Simulation summary

Crystal & System & Theory & Remark & d(H–Ga), shortest bond of the H atom, q = -1 [Å] \\
\hline
interstitial hydrogen near the interfaces of SiO2 with the two polar faces of GaN & SiO2 on N-face GaN(000-1), interface 2, 4.8 Å deep in the GaN, 1 N neighbours for q = +1, 3 Ga for q = -1 & hybrid DFT (HSE06) & one site in one model & 1.798 \\